Q: What does MACE-MPA-0 (machine-learned potential) give for a neutral vacant molybdenum site (next to 6 Se) in ordered W₀.₂₅Mo₀.₇₅SSe [P3m1, #156] (36-atom supercell, referenced to the pure elements) (remark: doubtful: it includes the strain energy of another functional's geometry)?
A: The E_f is 3.36 eV.

Q: What does PW91 give for a (101)-oriented BaCo₂As₂ surface [I4/mmm, #139] (thickness t = 3.7 Å) (remark: doubtful: it includes the strain energy of another functional's geometry)?
A: The surface energy is 1.05 J m-2.

Q: What does r2SCAN give for a nanosheet of ordered ZrSTe₀.₂₅Se₀.₇₅?
A: The mean distance to the closest neighbouring atom is 2.625 Å, the geometric thickness (center to center of the outermost atoms) is 3.504 Å, the a-axis length is 7.548 Å, the lattice parameter b is 13.06 Å, the average bond length from Se to its 3 closest atoms is 2.690 Å and the average bond length from Te to its 3 closest atoms is 2.917 Å.

Q: What does r2SCAN give for Bi substituting for Ge in PtPdGeSi [P21/m] (1 in 8) (remark: doubtful: it includes the strain energy of another functional's geometry)?
A: The substitutional energy is 1.25 eV.

Task: estimate the PBEsol result for a neutral vacant zirconium site in ordered Zr₀.₄Ti₀.₆N [C2/m, #12] (30-atom supercell, referenced to the pure elements).
Answer: E_f 3.24 eV

Task: estimate the r²SCAN+rVV10 result for sulfur-site iodine in GeSSe [P3m1, #156] (1 out of 9) (remark: doubtful: it includes the strain energy of another functional's geometry).
Answer: substitutional energy -0.06 eV

Task: estimate the PBE+D3(BJ) result for NbMoReS₆ [Cm, #8].
Answer: electron band mass 0.95 m_e

Task: estimate the PBE result for CoNiSi4 [R-3m].
Answer: average DOS within approximately ±0.4 eV of the Fermi level 0.188 states/eV per atom

When Nb (Im-3m) is measured, the mean surface energy is 2.1 J/m² (high temperature, printed temperature unit doubtful).
Task: estimate the PBEsol result for the (111) surface of Nb [Im-3m] (5.6 Å film) (remark: doubtful: it includes the strain energy of another functional's geometry).
Answer: surface energy 2.63 J m-2

Q: What does PBEsol give for a (110)-oriented Ni₃Sn₂Bi₂ surface [C2/m, #12] (thickness t = 3.9 Å)?
A: The mean distance to the closest neighbouring atom is 2.509 Å, the film thickness (nucleus to nucleus) is 3.184 Å and the min. internuclear distance is 2.482 Å.

Q: What does PBE give for a (010)-oriented PdNiSi₂ surface [Pmc2₁, #26] (thickness t = 5.9 Å)?
A: The surface energy is 1.68 J m-2.

Task: estimate the PBEsol result for a neutral lithium interstitial defect in YScSi₂O₇ [C2, #5] (33-atom supercell, referenced to the pure elements) (remark: doubtful: it includes the strain energy of another functional's geometry).
Answer: E_f 1.41 eV